DFT results

Y2O2Te [I4/mmm] / optB88-vdW / volume 19.3 Å³/atom
C6I2N4Se2 [P21/c, #14], at 6 GPa / LDA / density of states within about 0.4 eV of the Fermi level 0.162 states/eV per atom